Computed values

compound, space group, system, functional, calculated electronic band gap [eV]
GeSiCSn, "Pm, monoclinic", (010) in-plane biaxial strain of -1%, DFT (PBEsol), 0.00